Calculated properties

When Sc3Cu4Ga2 (P-3m1) is calculated with r2SCAN meta-GGA, the density of states at the Fermi level is 0.33 per eV per atom.